Simulation summary

When a helium interstitial in Y4Hf5N10 (Cm, #8) is calculated with r²SCAN, the binding energy of one added He atom is -0.47 eV, the volume that one added He atom takes up is 1.2 Å³ and the change of the cell's net moment with one He atom added is 0.00 μB.